DFT results

| Crystal | Space group | Method | Calculated electronic band gap [eV] |
|---|---|---|---|
| Ta4RhCo | P4/mcc | hybrid DFT (HSE06) | 0.00 |